Calculated properties

## gas-phase dissociative ionization e⁻ + HfCl3(OtBu) → HfCl2(OtBu) + Cl⁺ + 2 e⁻
ωB97M-V//ωB97X-D3(BJ) results
remark: not checked against measurements
thermochemical threshold energy at 0 K: 18.31 eV

## 2H-AlN, B interstitial defect (B_i), in the lowest form on its migration path
DFT (PBEsol) results
remark: not checked against measurements
relaxation volume (charge +3, Fermi level at the valence band top): 9.1 Å³
relaxation volume (charge +3, Fermi level at the conduction band bottom): 28.9 Å³

## ZrSiO4 in No. 141, F–H complex (F_O–H_i), charge -1, C1 symmetry
r2SCAN meta-GGA results
bond length H-Si (at the defect): 1.464 Å
bond length F-Si (at the defect): 1.979 Å
net spin moment: 1 μB

## alpha-GaN, Ba-on-Ga substitution (BaGa), charge -1, no free-carrier scattering, averaged over directions
PBEsol (partly with r²SCAN force constants) + T-matrix and Boltzmann transport results
remark: the same calculation in r2SCAN missed its lab check on dopants that give free carriers; the defect's scattering is probably a little low; from a small supercell, whose images affect the defect strongly
lattice thermal conductivity at 300 K (1e17 defects/cm³): 223 W/(m K)
lattice thermal conductivity at 300 K (1e18 defects/cm³): 210 W/(m K)
lattice thermal conductivity at 300 K (1e19 defects/cm³): 165 W/(m K)
lattice thermal conductivity at 300 K (1e20 defects/cm³): 77.5 W/(m K)

## baddeleyite-type HfO2, Rh interstitial defect (Rh_i), net spin 1 μB at charge 0 and 0 μB at charge -1
HISS results
remark: one charge is never the lowest (negative U); this method missed its lab check
transition level above valence band (0/-1): 4.96 eV
transition level below conduction band (0/-1): 1.61 eV

## clean (111) facet of Cu, reaction [C4H9S]* + AlMe2(OiPr) → Me* + [C4H9S]AlMe(OiPr) (AlMe2(OiPr) = isopropoxodimethylaluminium) at a full inhibitor layer of butanethiol (bound by BuSH → C4H9S* + ½ H2; 6.1 per nm²), 1.48 nm² cell
r²SCAN+rVV10 results
remark: not checked against measurements; from a constrained structure, not a true saddle
transition-state energy (relative to the separated reactants): 3.21 eV
activation barrier (from the adsorbed state): 3.59 eV

## amorphous-phase InGaZnO4, O atom (bonded to 1 In and 2 Ga; 3.16 Å from the defect) at an O vacancy holding one H (charge -1; as H on metal; the missing O was bonded to 3 In and 1 Ga; nearest metals In at 2.1 Å, In at 2.3 Å, Ga at 2.4 Å, In at 2.6 Å and Ga at 3.7 Å)
r2SCAN meta-GGA results
remark: not checked against measurements; a learned potential made the glass; metals trap two of the electrons, and in HSE06 such forms are almost never as stable as charge +1; without the cell's charged background, about 0.2 eV higher per unit of positive charge; with the core hole its sign may differ
initial-state O 1s binding-energy shift (relative to its element's mean in the defect-free film): 0.18 eV
initial-state O 1s binding-energy shift (relative to the same atom without the defect): -0.12 eV

## wurtzite-structure GaN alloyed with Sc at 50% cation-site occupancy, Sc atoms filling entire columns along c, stress-free, Ga24Sc24N48 cell, uniform polarization reversal through the layered hexagonal structure
r2SCAN meta-GGA results
remark: not checked against measurements
switching barrier: 97.2 meV per formula unit
energy of the reversed state relative to the start, with the dopants left in place: -0.1 meV per formula unit

## HCl/Al3Sc(111) with mixed Al/Sc termination
rev-vdW-DF2 results
remark: this method missed its lab check; some starts fell apart, so it may be short-lived
adsorption energy (negative if bound): -0.36 eV

## Cl⁻ + InI dissociation channel of isolated InClI⁻
ωB97M-V//ωB97X-D3(BJ) results
remark: not checked against measurements
dissociation energy at 0 K: 1.76 eV

## aqueous [VOF4(H2O)]⁻, distorted octahedral, singlet
B3LYP-D4/C-PCM with no outer waters results
highest harmonic wavenumber: 3841 cm-1

## dissociation of adsorbed CH3NCH2 into CH2NCH2* and H* on Si-terminated t-WSi2(112) (tetragonal)
rev-vdW-DF2 results
C-H distance in the transition state (breaking bond): 1.60 Å
magnitude of the transition state's imaginary frequency (rigid slab): 677 cm-1
net Bader charge on the adsorbate in the transition state: -1.35 e
zero-point correction to the forward barrier: -0.15 eV

## dissociation of adsorbed cyclo[CH2CH2CH2CH2CH2CH2] into cyclo[CH2CH2CH2CH2CH2CH]* and H* on Ir(111)
optB88-vdW//rev-vdW-DF2 results
remark: the same calculation in rev-vdW-DF2 missed its lab check
activation barrier from the adsorbed reactant: 0.71 eV
energy of the transition state relative to the gas-phase reactant: -0.08 eV

## wurtzite AlN with Ca on 8.33% of the cation sites and Zr on 8.33% of the cation sites, stress-free, one quasi-random Al40Ca4Zr4N48 cell
DFT (PBEsol) results
remark: the same calculation in r2SCAN+rVV10 missed its lab check
optical permittivity perpendicular to c: 5.11
optical permittivity along c: 5.38

## Si3≡C• dangling bond near the SiO2/4H-SiC polar-face interfaces, model 3, 0.8 Å into the 4H-SiC from interface 2, the C face, (000-1), of 4H-SiC against SiO2, total charge 0, reaction: C• + H2 → C-H + H
HSE06 hybrid DFT results
remark: one path at one site in one model; this method missed its lab check
forward barrier: 0.59 eV
reverse barrier: 0.55 eV
reaction energy (final less initial state): 0.04 eV

## bilayer α-In2Se3 (tetrahedral sides facing each other) sliding from AcBbA BcCaB to AcBbA CaAbC stacking, at +2% biaxial strain, sites lettered from the bottom, anions in capitals
DFT-LDA results
remark: not checked against measurements; a layer's own planes slip at some shifts, so it may keep its form only by symmetry; a change to the β form may be easier than sliding
sliding barrier: 25.73 meV per unit cell
sliding barrier per area: 1.801 meV/Å²

## rutile SnO2 in No. 136, N-on-O substitution (NO), charge +1, spin 1, about Cs symmetry, nucleus: Sn with 6 O at 2.05 to 2.10 Å, 4.83 Å from the atom with the most spin
r²SCAN on HSE06 geometries results
remark: this charge is never the stable one; the isotropic part lacks core polarization
isotropic ¹¹⁹Sn hyperfine coupling a: 25.6 MHz
axial ¹¹⁹Sn hyperfine coupling b (A∥ = a + 2b): -0.46 MHz

## amorphous TiO2 with 4.1×10¹⁴ OH/cm², MoCl5 adsorbed on a full inhibitor layer of trimethoxy(propyl)silane (bound by Si(nPr)(OMe)3 + H* → SiC5H13O2* + CH4O; 2.0 per nm²), less one molecule per cell,, 1.46 nm² cell, gas at 10 Pa
transition-state theory on optB88-vdW//r²SCAN+rVV10 results
remark: not checked against measurements; one patch of a glass that a learned potential made; with estimated vibrations
log10 of the equilibrium fractional coverage by the intact molecule, ignoring reactions (400 °C): -2.2

## gas-phase reaction HfEtCl3 → HfCl3 + Et
a collision-limit estimate on r²SCAN-D4//PBE0-D3(BJ) results
remark: not checked against measurements
log10 of an upper bound on the high-pressure rate constant in s⁻¹ (200 °C): -12.2
log10 of an upper bound on the high-pressure rate constant in s⁻¹ (300 °C): -6.8
log10 of an upper bound on the high-pressure rate constant in s⁻¹ (400 °C): -3.0

## w-AlN:B with B at 16.7% of cation sites, filling adjacent (0001) cation layers successively, stress-free, Al40B8N48 cell
DFT (PBEsol) results
remark: the same calculation in r2SCAN+rVV10 missed its lab check
optical permittivity perpendicular to c: 4.68
optical permittivity along c: 4.83

## amorphous In-Ga-Zn oxide (In:Ga:Zn = 1:1:4), O atom (of a hydroxyl; neighbours Zn at 2.02 Å (which has 4 O), Zn at 2.27 Å (5 O), In at 2.30 Å (6 O); H at 0.972 Å; 0.97 Å from the defect) at interstitial H (charge -1; as a hydroxyl; nearest metals Zn at 2.5 Å, In at 2.5 Å, Zn at 2.6 Å, Zn at 2.6 Å and In at 2.7 Å)
r2SCAN meta-GGA results
remark: such values missed their lab check; a learned potential made the glass; it may ionize in a larger cell; metals trap two of the electrons, and in HSE06 such forms are almost never as stable as charge +1; includes a lasting rearrangement of the glass
quadrupole coupling C_Q of ¹⁷O: -5.82 MHz
field-gradient asymmetry η: 0.45

## wz-CoO(0001) with 5.7 bridging OH nm⁻², as a model of the native oxide on cobalt, reaction [C5H7O2]* + Hf(NMe2)4 → NMe2* + [C5H7O2]Hf(NMe2)3* (Hf(NMe2)4 = tetrakis(dimethylamido)hafnium) at a full inhibitor layer of acetylacetone (enol) (bound by Hacac + OH* → C5H7O2* + H2O; 2.8 per nm²), 1.40 nm² cell, gas at 10 Pa
transition-state theory on r²SCAN+rVV10 results
remark: not checked against measurements; a higher saddle may lie on the way; a surface atom is drawn up, over an unknown barrier; an unconfirmed saddle; other bonds change too; with estimated vibrations
log10 of the net rate per site in s⁻¹, ignoring competing reactions (150 °C): -34.8
log10 of the net rate per site in s⁻¹, ignoring competing reactions (250 °C): -29.2
log10 of the net rate per site in s⁻¹, ignoring competing reactions (350 °C): -25.4

## the reaction SiBr3I* → SiBr2I* + Br* on Si-terminated C54-TiSi2(111)
harmonic transition-state theory on rev-vdW-DF2 results
remark: this method missed its lab check on barriers
log10 of the forward rate constant in s⁻¹ (200 °C): 9.2
log10 of the forward rate constant in s⁻¹ (300 °C): 9.8
log10 of the forward rate constant in s⁻¹ (400 °C): 10.2
log10 of the backward rate constant in s⁻¹ (300 °C, per site at unit coverages): -0.6
log10 of the reaction probability per collision from the gas (300 °C): -3.0

## amorphous In-Ga-Zn oxide (In:Ga:Zn = 10:1:1), Ga atom (neighbours O at 1.89, 1.90, 1.95, 1.95 and 2.04 Å; nearest metal In at 3.26 Å), defect-free, quenched sample 3
LAK ΔSCF on r²SCAN geometries results
remark: not checked against measurements; a learned potential made the glass
core-level Ga 2p binding-energy shift (relative to its element's mean in the defect-free film): 0.03 eV

## amorphous SiCN:H with a hydrogen content of 39 at.% (simulation cell Si36N22C28H54), reaction Si-CH3 + H2O → Si-OH + CH4 of one molecule with one Si-CH3 bond, at one 1.86 Å bond picked as typical, with the attacked Si bonded to 2 N and 2 C, and the leaving C to 3 H and 1 Si at angles of 110°, 110° and 113° to the bond
PBE0-D3(BJ) on r²SCAN+rVV10 geometries results
remark: the glass is a bond-switching model
calculated gap of the cell at Γ (before the molecule comes): 5.67 eV
calculated gap of the cell at Γ (with the molecule beside it, before it reacts): 5.68 eV
calculated gap of the cell at Γ (at the transition state): 5.73 eV
calculated gap of the cell at Γ (in the product): 5.67 eV

## amorphous-phase Ga2O3, O atom (neighbours Ga at 1.76 Å (which has 4 O), Ga at 1.81 Å (4 O); 2.56 Å from the defect) at an O vacancy holding one H (charge -1; as H on metal; the missing O was bonded to 3 Ga; nearest metals Ga at 1.5 Å, Ga at 1.7 Å, Ga at 2.2 Å, Ga at 2.9 Å and Ga at 3.4 Å)
r²SCAN ΔSCF results
remark: not checked against measurements; a learned potential made the glass; metals trap two of the electrons, and in HSE06 such forms are almost never as stable as charge +1; includes a lasting rearrangement of the glass; without the cell's charged background, about 0.2 eV higher per unit of positive charge
core-level O 1s binding-energy shift (relative to its element's mean in the defect-free film): -0.87 eV

## an extra Ru atom in amorphous MoN, relaxed from the largest voids, mean over sites
r2SCAN meta-GGA results
remark: a learned potential made the glass
Bader charge of Ru (at rest): 0.34 e
Bader volume of Ru (at rest): 14.5 Å³
magnetic moment of Ru (at rest): 0.0 μB
distance from Ru to its nearest atom (at rest): 2.03 Å

## gaseous GeOF2, name: difluorooxogermanium
binary-encounter-Bethe (BEB) theory on Hartree-Fock orbitals with an ωB97M-V threshold results
remark: not checked against measurements
total electron-impact ionization cross section at 100 eV: 5.73 Å²
total electron-impact ionization cross section at 200 eV: 5.12 Å²
total electron-impact ionization cross section at 500 eV: 3.31 Å²
total electron-impact ionization cross section at 1000 eV: 2.09 Å²

## Al(CH3)* on Al-terminated θ-CuAl2(001)
rev-vdW-DF2 results
remark: this method missed its lab check
formation energy (against Al(s), CH4(g) and H2(g)): 0.43 eV

## clean Si(001)-(2×1) with a subsurface Sn atom under the reaction site, reaction PH3(g) → PH2* + H* (dissociative adsorption) at the two atoms of one dimer (bare Si and bare Si), 2.36 nm² cell
r²SCAN+rVV10 results
remark: not checked against measurements; the adsorbed state is at another site
adsorption energy before reaction (negative if bound): -1.31 eV

## gaseous LuCl3, name: lutetium trichloride
ωB97M-V//ωB97X-D3(BJ) results
Cl 3p share of the orbital emptied by vertical ionization: 99 %
root-mean-square radius of the orbital emptied by vertical ionization: 2.6 Å

## amorphous In-Ga-Zn oxide (In:Ga:Zn = 1:4:1), Ga atom (bonded to 4 O; to 5 O without the defect; 3.41 Å from the defect) at an O vacancy holding one H (charge +1; as H on metal; the missing O was bonded to 1 In and 2 Ga; nearest metals Ga at 1.7 Å, Ga at 1.9 Å, In at 2.2 Å, Ga at 3.4 Å and In at 3.4 Å)
HSE06 on r²SCAN geometries results
remark: such values missed their lab check; a learned potential made the glass
quadrupole coupling C_Q of ⁷¹Ga: 16.0 MHz